Computed values

compound, symmetry, theory, Vzz at the Au nucleus [×10²¹ V/m²], asymmetry parameter of the electric field gradient at Au, magnitude of e²qQ/h at the Au site [MHz], highest zero-field quadrupole resonance frequency of the Au nuclei [MHz]
Y4AuCSb, Cmcm, DFT (r2SCAN), 44.4, 0.27, 587, 297